DFT results

Calculations on triclinic CdO12Se4Zn3 in #2 with DFT-PBEsol yield an energy relative to the composition-weighted average of CdSeO3 and ZnSeO3 in their Pnma forms of 4.738 meV/atom.